Calculated properties

crystal, symmetry, case, observed, method, result
GaNi3Mn2, P6_3/mmc, -, -, r2SCAN, theoretical density 7.87 g/cc; ΔE vs. competing phases 65 meV atom⁻¹; cohesive energy of the solid 4.17 eV per atom; Fermi-level density of states 0.61 per eV per atom
cubic pyrochlore cadmium niobate, -, -, "density = 6.28 g/cm³ (cubic, 298 K)", r2SCAN, theoretical density 6.19 g/cc; ΔE vs. competing phases 12 meV atom⁻¹; cohesive energy of the solid 5.50 eV per atom
Zn3CuO3, Pm, -, -, r2SCAN, theoretical density 6.14 g/cc; ΔE vs. competing phases 52 meV atom⁻¹; cohesive energy of the solid 3.76 eV per atom; Fermi-level density of states 0.05 per eV per atom
Ga2FeMn, R-3m, -, -, r2SCAN, theoretical density 7.57 g/cc; ΔE vs. competing phases 42 meV atom⁻¹; cohesive energy of the solid 3.53 eV per atom; Fermi-level density of states 0.44 per eV per atom
CoNi2Zn2P2S2, R-3m, -, -, r2SCAN+rVV10, theoretical density 5.31 g/cc; ΔE vs. competing phases 272 meV atom⁻¹; cohesive energy of the solid 3.95 eV per atom; Fermi-level density of states 0.13 per eV per atom
MnTi4N2, Cmcm, -, -, r2SCAN, theoretical density 5.43 g/cc; ΔE vs. competing phases 81 meV atom⁻¹; cohesive energy of the solid 5.67 eV per atom; Fermi-level density of states 0.35 per eV per atom
BiCu8, P-3, -, -, r2SCAN, theoretical density 9.27 g/cc; ΔE vs. competing phases 20 meV atom⁻¹; cohesive energy of the solid 3.70 eV per atom; Fermi-level density of states 0.28 per eV per atom
Y6O8(O2), P21/c, -, -, r2SCAN, theoretical density 5.41 g/cc; ΔE vs. competing phases 51 meV atom⁻¹; cohesive energy of the solid 6.90 eV per atom
alpha-germanium(II) telluride, R3m, -, "density = 6.14 g/cm³, cohesive energy = 589 kJ/mol (heats of formation)", r2SCAN+rVV10, theoretical density 6.12 g/cc; cohesive energy of the solid 3.33 eV per atom
Al4CoFe3, R3, spin polarization neglected, -, r2SCAN, theoretical density 5.83 g/cc; cohesive energy of the solid 4.14 eV per atom; Fermi-level density of states 1.098 per eV per atom
MnNbB2, Pnma, -, -, r2SCAN, theoretical density 7.13 g/cc; ΔE vs. competing phases 88 meV atom⁻¹; cohesive energy of the solid 6.08 eV per atom; Fermi-level density of states 0.35 per eV per atom
SnCdAg2Se4, P-42m, -, "SnCdAg2Se4 (orthorhombic, Cmc21): density = 5.821 g/cm³ (X-ray density)", r2SCAN, theoretical density 5.65 g/cc; ΔE vs. competing phases 8 meV atom⁻¹; cohesive energy of the solid 2.93 eV per atom
Be2LiBO4, Pmn2_1, -, -, r2SCAN, theoretical density 2.96 g/cc; ΔE vs. competing phases 7 meV atom⁻¹; cohesive energy of the solid 6.10 eV per atom
CoCuO2, P4_2/mmc, -, -, r2SCAN+U, theoretical density 5.67 g/cc; ΔE vs. competing phases 63 meV atom⁻¹
Co2SrGeO6, C2/c, -, -, r2SCAN+U, theoretical density 5.11 g/cc; ΔE vs. competing phases -12 meV atom⁻¹
Ru2CaO5, Cmcm, -, -, r2SCAN, theoretical density 5.73 g/cc; ΔE vs. competing phases 102 meV atom⁻¹; cohesive energy of the solid 5.25 eV per atom